Simulation summary

At the PBEsol level, an Al$_{Ge}$ center in Ge (charge -1) shows an Al–Ge interatomic distance (4 closest Ge neighbours) of 2.45 Å.